Computed values

When polar orthorhombic HfO2 (space group Pca2_1) with 3.12% of the cations replaced by Ta and 1.56% of the anions replaced by N (stress-free, one quasi-random Hf31TaO63N cell, uniform polarization reversal with the polar and spacer layers swapping roles) is calculated with r²SCAN+rVV10, the average anion displacement during polarization switching, measured against the cations is 0.573 angstrom and the effective anion charge averaged over the switching path is -1.96 e.
We ran r²SCAN+rVV10 on Y-doped polar orthorhombic ZrO2 (Pca2₁) with Y on 6.25% of cation sites and charge-compensating vacancies on 1.56% of O sites ((111) film at +1% biaxial strain, one quasi-random Zr30Y2O63 cell, uniform polarization reversal with oxygen crossing the cation planes, through Pbcm) and found that its average anion displacement during polarization switching, measured against the cations is 0.744 angstrom and its effective anion charge averaged over the switching path is -2.01 e.
When Y-doped polar orthorhombic Hf0.5Zr0.5O2 (Pca2₁) with Y on 6.25% of cation sites and charge-compensating vacancies on 1.56% of O sites ((001) film at 0% biaxial strain, one quasi-random Hf15Zr15Y2O63 cell, uniform polarization reversal with the polar and spacer layers swapping roles) is calculated with r²SCAN+rVV10, the average anion displacement during polarization switching, measured against the cations is 0.531 angstrom and the effective anion charge averaged over the switching path is -1.96 e.
When polar orthorhombic Hf0.5Zr0.5O2 (space group Pca2_1) with 12.5% of the cations replaced by La and 6.25% of the anions replaced by F (stress-free, one quasi-random Hf14Zr14La4O60F4 cell, uniform polarization reversal through the tetragonal structure) is calculated with r²SCAN+rVV10 (remark: the tetragonal structure is distorted), the average anion displacement during polarization switching, measured against the cations is 0.493 angstrom and the effective anion charge averaged over the switching path is -1.83 e.
We ran r²SCAN+rVV10 on polar orthorhombic (Pca21) HfO2 with Ce on 37.5% of the cation sites (stress-free, one quasi-random Hf20Ce12O64 cell, uniform polarization reversal through the tetragonal structure) (remark: the polar phase is strongly distorted) and found that its average anion displacement during polarization switching, measured against the cations is 0.361 angstrom and its effective anion charge averaged over the switching path is -1.94 e.
We ran r²SCAN+rVV10 on ZrO2 with vanadium on 12.5% of its cation sites and charge-compensating vacancies on 3.12% of its cation sites, in the polar orthorhombic Pca2_1 phase (stress-free, one quasi-random Zr27V4O64 cell, uniform polarization reversal through the tetragonal structure) (remark: the tetragonal structure is distorted) and found that its average anion displacement during polarization switching, measured against the cations is 0.427 angstrom and its effective anion charge averaged over the switching path is -1.90 e.
We ran r²SCAN+rVV10 on Gd-doped polar orthorhombic Hf0.5Zr0.5O2 (Pca2₁) with Gd on 6.25% of cation sites and charge-compensating vacancies on 1.56% of O sites ((111) film at +3% biaxial strain, one quasi-random Hf15Zr15Gd2O63 cell, uniform polarization reversal through the tetragonal structure) and found that its average anion displacement during polarization switching, measured against the cations is 0.430 angstrom and its effective anion charge averaged over the switching path is -1.93 e.
We ran r²SCAN+rVV10 on polar orthorhombic (Pca21) HfO2 with Al on 6.25% of the cation sites and compensating vacancies on 1.56% of the O sites ((001) film at -1% biaxial strain, one quasi-random Hf30Al2O63 cell, uniform polarization reversal with the polar and spacer layers swapping roles) and found that its average anion displacement during polarization switching, measured against the cations is 0.500 angstrom and its effective anion charge averaged over the switching path is -1.98 e.
We ran r²SCAN+rVV10 on polar orthorhombic (Pca21) HfO2 with Dy on 6.25% of the cation sites and compensating vacancies on 1.56% of the O sites (stress-free, one quasi-random Hf30Dy2O63 cell, uniform polarization reversal with the polar and spacer layers swapping roles) and found that its average anion displacement during polarization switching, measured against the cations is 0.541 angstrom and its effective anion charge averaged over the switching path is -1.94 e.
When polar orthorhombic (Pca21) ZrO2 with Sc on 12.5% of the cation sites and F on 6.25% of the anion sites (stress-free, one quasi-random Zr28Sc4O60F4 cell, uniform polarization reversal with the polar and spacer layers swapping roles) is calculated with r²SCAN+rVV10, the average anion displacement during polarization switching, measured against the cations is 0.555 angstrom and the effective anion charge averaged over the switching path is -1.90 e.
When polar orthorhombic (Pca21) HfO2 with Sn on 3.12% of the cation sites (stress-free, one quasi-random Hf31SnO64 cell, uniform polarization reversal through the tetragonal structure) is calculated with r²SCAN+rVV10, the average anion displacement during polarization switching, measured against the cations is 0.568 angstrom and the effective anion charge averaged over the switching path is -1.94 e.
When polar orthorhombic (Pca21) ZrO2 with Ge on 9.38% of the cation sites (stress-free, one quasi-random Zr29Ge3O64 cell, uniform polarization reversal with the polar and spacer layers swapping roles) is calculated with r²SCAN+rVV10 (remark: the polar phase is strongly distorted), the average anion displacement during polarization switching, measured against the cations is 0.393 angstrom and the effective anion charge averaged over the switching path is -1.95 e.
We ran r²SCAN+rVV10 on polar orthorhombic (Pca21) HfO2 with Sc on 12.5% of the cation sites and Ta on 12.5% of the cation sites (stress-free, one quasi-random Hf24Sc4Ta4O64 cell, uniform polarization reversal with oxygen crossing the cation planes, through Pbcm) and found that its average anion displacement during polarization switching, measured against the cations is 0.686 angstrom and its effective anion charge averaged over the switching path is -2.03 e.
We ran r²SCAN+rVV10 on polar orthorhombic (Pca21) Hf0.5Zr0.5O2 with Al on 6.25% of the cation sites and compensating vacancies on 1.56% of the O sites ((001) film at 0% biaxial strain, one quasi-random Hf15Zr15Al2O63 cell, uniform polarization reversal with oxygen crossing the cation planes, through Pbcm) and found that its average anion displacement during polarization switching, measured against the cations is 0.758 angstrom and its effective anion charge averaged over the switching path is -2.02 e.
When polar orthorhombic HfO2 (space group Pca2_1) with 6.25% of the cations replaced by La and 3.12% of the anions replaced by F (stress-free, one quasi-random Hf30La2O62F2 cell, uniform polarization reversal with oxygen crossing the cation planes, through Pbcm) is calculated with r²SCAN+rVV10, the average anion displacement during polarization switching, measured against the cations is 0.722 angstrom and the effective anion charge averaged over the switching path is -1.98 e.
When ferroelectric Pca21-phase ZrO2 with uncompensated V_O (4.69% of O sites) (stress-free, Zr32O61 cell, uniform polarization reversal through the tetragonal structure) is calculated with r²SCAN+rVV10, the average anion displacement during polarization switching, measured against the cations is 0.635 angstrom and the effective anion charge averaged over the switching path is -1.98 e.
When polar orthorhombic (Pca21) ZrO2 with Ca on 3.12% of the cation sites and compensating vacancies on 1.56% of the O sites ((001) film at +3% biaxial strain, one quasi-random Zr31CaO63 cell, uniform polarization reversal with the polar and spacer layers swapping roles) is calculated with r²SCAN+rVV10, the average anion displacement during polarization switching, measured against the cations is 0.447 angstrom and the effective anion charge averaged over the switching path is -1.83 e.
When Al0.67Sc0.33N (wurtzite), La content 8.33% of cation sites ((0001) film at +1% biaxial strain, one quasi-random Al28Sc16La4N48 cell, uniform polarization reversal through the layered hexagonal structure) is calculated with r²SCAN+rVV10, the average anion displacement during polarization switching, measured against the cations is 0.999 angstrom and the effective anion charge averaged over the switching path is -3.03 e.
We ran r²SCAN+rVV10 on polar orthorhombic (Pca21) HfO2 with Si on 6.25% of the cation sites ((111) film at 0% biaxial strain, one quasi-random Hf30Si2O64 cell, uniform polarization reversal through the tetragonal structure) (remark: the tetragonal structure is distorted) and found that its average anion displacement during polarization switching, measured against the cations is 0.446 angstrom and its effective anion charge averaged over the switching path is -1.91 e.
We ran r²SCAN+rVV10 on polar orthorhombic (Pca21) Hf0.5Zr0.5O2 with Ti on 6.25% of the cation sites ((001) film at -3% biaxial strain, one quasi-random Hf15Zr15Ti2O64 cell, uniform polarization reversal with the polar and spacer layers swapping roles) and found that its average anion displacement during polarization switching, measured against the cations is 0.628 angstrom and its effective anion charge averaged over the switching path is -2.07 e.
We ran r²SCAN+rVV10 on polar orthorhombic (Pca21) HfO2 with Lu on 6.25% of the cation sites and Nb on 6.25% of the cation sites (stress-free, one quasi-random Hf28Lu2Nb2O64 cell, uniform polarization reversal through the tetragonal structure) and found that its average anion displacement during polarization switching, measured against the cations is 0.572 angstrom and its effective anion charge averaged over the switching path is -1.96 e.
When polar orthorhombic (Pca21) Hf0.5Zr0.5O2 with Ge on 3.12% of the cation sites and uncompensated vacancies on 1.56% of the O sites (stress-free, one quasi-random Zr16Hf15GeO63 cell, uniform polarization reversal through the tetragonal structure) is calculated with r²SCAN+rVV10, the average anion displacement during polarization switching, measured against the cations is 0.513 angstrom and the effective anion charge averaged over the switching path is -2.00 e.
We ran r²SCAN+rVV10 on polar orthorhombic (Pca21) HfO2 with Y on 3.12% of the cation sites, Sc on 3.12% of the cation sites and compensating vacancies on 1.56% of the O sites (stress-free, one quasi-random Hf30YScO63 cell, uniform polarization reversal with the polar and spacer layers swapping roles) and found that its average anion displacement during polarization switching, measured against the cations is 0.550 angstrom and its effective anion charge averaged over the switching path is -1.94 e.
When polar orthorhombic (Pca21) HfO2 with La on 6.25% of the cation sites and Ta on 6.25% of the cation sites (stress-free, one quasi-random Hf28La2Ta2O64 cell, uniform polarization reversal with the polar and spacer layers swapping roles) is calculated with r²SCAN+rVV10, the average anion displacement during polarization switching, measured against the cations is 0.566 angstrom and the effective anion charge averaged over the switching path is -1.95 e.
We ran r²SCAN+rVV10 on polar orthorhombic (Pca21) Hf0.5Zr0.5O2 with Ce on 3.12% of the cation sites (stress-free, one quasi-random Zr16Hf15CeO64 cell, uniform polarization reversal with the polar and spacer layers swapping roles) and found that its average anion displacement during polarization switching, measured against the cations is 0.568 angstrom and its effective anion charge averaged over the switching path is -1.96 e.
We ran r²SCAN+rVV10 on the ferroelectric orthorhombic phase of HfO2 with 12.5% Ce on cation sites, the dopants filling neighbouring cation layers perpendicular to [010] one after another (stress-free, Hf28Ce4O64 cell, uniform polarization reversal through the tetragonal structure) and found that its average anion displacement during polarization switching, measured against the cations is 0.531 angstrom and its effective anion charge averaged over the switching path is -1.93 e.
We ran r²SCAN+rVV10 on polar orthorhombic Hf0.25Zr0.75O2 (space group Pca2₁) (stress-free, one quasi-random Zr24Hf8O64 cell, uniform polarization reversal with the polar and spacer layers swapping roles) and found that its average anion displacement during polarization switching, measured against the cations is 0.575 angstrom and its effective anion charge averaged over the switching path is -1.96 e.
We ran r²SCAN+rVV10 on polar orthorhombic (Pca21) Hf0.5Zr0.5O2 with V on 6.25% of the cation sites and N on 3.12% of the anion sites (stress-free, one quasi-random Hf15Zr15V2O62N2 cell, uniform polarization reversal with the polar and spacer layers swapping roles) and found that its average anion displacement during polarization switching, measured against the cations is 0.503 angstrom and its effective anion charge averaged over the switching path is -1.95 e.
We ran r²SCAN+rVV10 on Yb-doped polar orthorhombic Hf0.5Zr0.5O2 (Pca2₁) with Yb on 12.5% of cation sites and charge-compensating vacancies on 3.12% of O sites (stress-free, one quasi-random Hf14Zr14Yb4O62 cell, uniform polarization reversal with the polar and spacer layers swapping roles) and found that its average anion displacement during polarization switching, measured against the cations is 0.454 angstrom and its effective anion charge averaged over the switching path is -1.99 e.
We ran r²SCAN+rVV10 on polar orthorhombic (Pca21) HfO2 with Y on 12.5% of the cation sites, Ge on 6.25% of the cation sites and compensating vacancies on 3.12% of the O sites (stress-free, one quasi-random Hf26Y4Ge2O62 cell, uniform polarization reversal with the polar and spacer layers swapping roles) and found that its average anion displacement during polarization switching, measured against the cations is 0.456 angstrom and its effective anion charge averaged over the switching path is -1.96 e.
We ran r²SCAN+rVV10 on polar orthorhombic (Pca21) HfO2 with Te on 12.5% of the cation sites (stress-free, one quasi-random Hf28Te4O64 cell, uniform polarization reversal with the polar and spacer layers swapping roles) and found that its average anion displacement during polarization switching, measured against the cations is 0.527 angstrom and its effective anion charge averaged over the switching path is -1.75 e.
We ran r²SCAN+rVV10 on polar orthorhombic ZrO2 (space group Pca2₁) ((111) film at 0% biaxial strain, uniform polarization reversal with oxygen crossing the cation planes, through Pbcm) and found that its average anion displacement during polarization switching, measured against the cations is 0.694 angstrom and its effective anion charge averaged over the switching path is -2.02 e.